Computed values

Task: estimate the r2SCAN+U result for CoK<sub>2</sub>F<sub>6</sub> in Fm-3m.
Answer: calculated band gap 2.31 eV

Q: What does G0W0 with the Bethe-Salpeter equation (from r2SCAN) give for Mo<sub>3</sub>Mg<sub>2</sub>BaO<sub>12</sub> in P6<sub>3</sub>/m?
A: The calculated E<sub>g</sub>^opt (G0W0+BSE) is 4.56 eV, the lowest direct excitonic transition energy from G₀W₀ and the Bethe–Salpeter equation is 4.58 eV and the calculated electron–hole binding energy counted in the optical gap E<sub>opt</sub> is 2.56 eV.

Q: What does r2SCAN meta-GGA give for CrKSe<sub>2</sub> in R3m?
A: The D<sub>calc</sub> is 4.38 g/cc, the energy relative to competing phases is 7 meV per atom and the cohesion energy is 3.47 eV per atom.

Q: What does r2SCAN+U give for FeCdF<sub>4</sub> in C2/c (remark: the magnetic order is undecided)?
A: The largest atom-resolved magnetic moment is 3.45 μ_B, the saturation magnetisation μ_0M_s is 0.62 T and the min(E<sub>non</sub>-FM) − E<sub>FM</sub> is -0.3 meV per magnetic atom.

Q: What does r2SCAN meta-GGA give for V<sub>3</sub>SiC in Cmcm?
A: The enthalpy of formation is -0.63 eV per atom.

Task: estimate the two-component LDA result for Ti<sub>5</sub>GeSb<sub>2</sub> in I4/mcm.
Answer: lifetime of delocalized positrons in the perfect lattice 142 ps

Q: What does r2SCAN meta-GGA give for NiH in F-43m?
A: The mean atomic volume is 6.8 Å3/atom.

Task: estimate the DFT (PBE) result for GaDyBa<sub>2</sub>S<sub>5</sub> in Cmc2<sub>1</sub>.
Answer: enthalpy of formation -1.78 eV per atom

Q: What does BEEF-vdW give for Ga<sub>2</sub>Ca<sub>3</sub>Ge<sub>2</sub> in Immm (compare: mixture)?
A: The formation energy calculated with the BEEF-vdW functional is -0.587 eV per atom, the Bayesian error estimate for the energy of formation (BEEF-vdW) is 0.105 eV per atom, the ensemble error estimate for the energy with respect to the mixture of competing phases is 18 meV per atom and the proportion of ensemble members predicting it to be more stable than the competing-phase mixture is 48 %.

Task: estimate the r2SCAN meta-GGA result for Nb2Co4GaGe in P4/mmm.
Answer: largest atom-resolved magnetic moment 1.32 μ_B, saturation magnetisation μ_0M_s 0.56 T, magnitude of the spin polarisation P at the Fermi energy 95 % and min(E<sub>non</sub>-FM) − E<sub>FM</sub> 148 meV per magnetic atom

When NiF2 (P42/mnm) is measured, the ordered moment is 2 μB (tetragonal, for Ni, 23 K).
Q: What does r2SCAN meta-GGA give for rutile NiF<sub>2</sub>?
A: The largest atom-resolved magnetic moment is 1.71 μ_B, the saturation magnetisation μ_0M_s is 0.00 T and the min(E<sub>non</sub>-FM) − E<sub>FM</sub> is -31 meV per magnetic atom.

Q: What does r2SCAN meta-GGA give for Ca<sub>5</sub>Li<sub>2</sub>B<sub>2</sub>N<sub>6</sub> in P2/m?
A: The net magnetization is 0.00 Bohr magnetons per atom.